Calculated properties

alpha-quartz SiO2 [P3221], Os on Si's site, charge +2, spin 1, about C2 symmetry, nucleus: Os with 4 O at 1.77 to 1.78 Å, part of the defect and with the most spin by PBEsol on HSE06 geometries (remark: transition-metal guests' couplings missed their lab check; the ground state is unsure; much of the isotropic part may be the PAW potential's error; the PAW potential made test molecules' isotropic parts too large; the orbital term is left out, and may be large; the isotropic part lacks core polarization) -> A_iso(¹⁸⁹Os) -204 MHz